Computed values

Q: What does r2SCAN give for K₆H₅Cl in C2/m, no. 12?
A: The energy spacing of the two uppermost valence bands is 0.00 eV.

Q: What does r2SCAN give for Sc₆CS₂ in P2₁/c, no. 14?
A: The bulk modulus (K) is 81.1 GPa.

Q: What does r2SCAN give for YNpAs₂ in P4/mmm, no. 123?
A: The imaginary part of the interband dielectric function at 0.5 eV is 26, the imaginary part of the interband dielectric function at 0.75 eV is 18, the imaginary part of the interband dielectric function at 1 eV is 12, the imaginary part of the interband dielectric function at 1.25 eV is 9.5, the imaginary part of the interband dielectric function at 1.5 eV is 9.1 and the imaginary part of the interband dielectric function at 2 eV is 8.0.

Task: estimate the r2SCAN result for the 99Ru Mössbauer spectrum of Ta₂Nb₃Ru₂ in C2/m, no. 12.
Answer: isomeric shift of ruthenium referred to Ru metal 0.01 mm/s, nuclear quadrupole coupling constant of ruthenium 0.35 mm/s, electric field gradient Vzz at Ru 4.56 ×10²¹ V/m² and quadrupole asymmetry parameter for ruthenium 0.54